First-principles data

Compound; Space group; System; Theory; Remark; Result
removal of NH₂ from gaseous SnCl₂(NH₂)₂ to leave SnCl₂(NH₂); -; -; r2SCAN-D4//ωB97X-D3(BJ); not checked against measurements; bond dissociation energy at 0 K 2.74 eV
low-density a-InGaZnO₄ model with ρ = 4.75 g·cm⁻³; -; O atom (neighbours Ga at 1.85 Å (which has 4 O), Zn at 1.96 Å (4 O), In at 2.04 Å (5 O)), defect-free, quenched sample 4, 1 eV broadening, energy scale calibrated to ZnO's measured peak; LAK with a full core hole on r2SCAN geometries; "not checked against measurements; a learned potential made the glass"; absorption cross-section at the only O K-edge peak 1.06 Mb
Ru(CH3C(O)CHC(CH2)O)(acac)2 adsorbed on Ru(10-11); -; acac: acetylacetonate; rev-vdW-DF2; close to its periodic image, so may depend on the cell's size; "longest C-O bond length in the adsorbate 1.41 angstrom; r(C–H) within the adsorbate 1.15 angstrom"
the gas-phase reaction TaCl2(OH)3 → TaCl2(OH)2 + OH; -; -; a collision-limit estimate on ωB97M(2)//PBE0-D3(BJ); not checked against measurements; "maximum possible log10 k∞ at 200 °C, k∞ in s⁻¹ -32.5; maximum possible log10 k∞ at 300 °C, k∞ in s⁻¹ -23.7; maximum possible log10 k∞ at 400 °C, k∞ in s⁻¹ -17.5"
BaTiO₃(001) thin-film capacitor (polar tetragonal P4mm phase) with TiN(001) electrodes at zero bias (short circuit); -; 17 cation planes thick, ending in BaO, rock-salt TiN strained to fit the film, abrupt single-domain model, planes counted from the interface that the polarization points away from; r2SCAN+rVV10; "not checked against measurements; the electrode is strained by up to 6.1%"; "g(E_F) for cation layer 1 0.021 per eV per cation; g(E_F) for cation layer 2 0.18 per eV per cation; g(E_F) for cation layer 3 0.0039 per eV per cation; g(E_F) for cation layer 4 0.55 per eV per cation; g(E_F) for cation layer 5 0.0055 per eV per cation; g(E_F) for cation layer 6 0.36 per eV per cation"
Mg/Zr co-substituted wurtzite AlN with cation-site fractions of 16.7% Mg and 16.7% Zr; -; (0001) film at +3% biaxial strain, one quasi-random Al32Mg8Zr8N48 cell, single domain; r2SCAN+rVV10; not checked against measurements; "piezoelectric constant e33 3.41 C m⁻²; piezoelectric constant e31 -0.60 C m⁻²; piezoelectric constant e15 -0.10 C m⁻²; piezoelectric modulus e31,f of a laterally clamped film -3.15 C m⁻²"
low-density a-SiO₂ with one extra Cu atom; -; charge -1, mean over cells' lowest sites; DFT-r2SCAN; the glass is a bond-switching model; "net Bader charge of Cu 0.06 e; total magnetization 0 Bohr magnetons"
PbTiO₃ in its perovskite form; -; (001) film at 0% biaxial strain, space group Amm2, pseudocubic axes a ≤ b; DFT-PBEsol; the same calculation in PBEsol on the r2SCAN+rVV10 structure missed its lab check; "high-frequency dielectric constant along a 7.40; relative permittivity at optical frequencies for E ∥ b 7.40; ε_∞ along c 7.73"
α-quartz SiO₂; P3₂21, No. 154; (V_O–As_Si) defect complex, net spin 0 μB at charge +1 and 1 μB at charge 0, in a metastable form at charge 0; DD-r2SCAN + one-dimensional multiphonon theory with HSE06 coupling; "one vibration describes it poorly; from an extrapolated curve; near or past the s-wave limit, so it only shows fast capture; such values missed their lab check badly, and real capture can be far faster"; electron trapping cross-section at 300 K, direct multiphonon mechanism, trap charge +1 before capture 5.4e-13 cm²
reaction Co(acac)3* → Co(CH3C(O)CHC(CH2)O)(acac)2* + H* on Co/Si-terminated CoSi(100); -; acac: acetylacetonate; optB88-vdW//rev-vdW-DF2; this method puts whole depositions too far uphill; energy of reaction with all species adsorbed separately -1.14 eV
two-atom system of uncharged He and W in free space; -; lowest electronic state found; scalar-relativistic r2SCAN; -; "E(next) − E(lowest) for the electron configurations found at R = 0.8 Å 0.07 eV; E(next) − E(lowest) for the electron configurations found at R = 0.9 Å 0.03 eV; E(next) − E(lowest) for the electron configurations found at R = 1 Å 0.14 eV; E(next) − E(lowest) for the electron configurations found at R = 1.1 Å 0.47 eV; E(next) − E(lowest) for the electron configurations found at R = 1.2 Å 0.57 eV; E(next) − E(lowest) for the electron configurations found at R = 1.3 Å 0.62 eV"
breaking of the silicon-silicon bond in Si(SiH₃)₂(OH)-SiH₃ (a molecular model of silicon) by the H₂F₃⁻ ion in water; -; 3 further explicit waters, etchant at 1 mol/L, associative path; ωB97M-V/C-PCM//B3LYP-D4; this method missed its lab check; "Gibbs free energy of association of the separated reactants into the reactant complex at 25 °C 24.2 kJ mol⁻¹; first transition-state Gibbs energy referenced to infinitely separated reactants (silicon–fluorine bond formation and 2 hydrogen transfers, 25 °C) 62.0 kJ mol⁻¹; relative free energy ΔG of the adduct IM1 at 25 °C (separated reactants taken as zero) 46.0 kJ mol⁻¹; relative Gibbs free energy of transition state 2 at 25 °C (Si–Si bond cleavage and H transfer, separated reactants taken as zero) 82.5 kJ mol⁻¹; relative free energy of the bond-cleaved second intermediate bearing a new group on its center (25 °C, sum of isolated reactants set to zero) 72.0 kJ mol⁻¹; Gibbs free energy change from the separated reactants to the product complex at 25 °C -76.1 kJ mol⁻¹"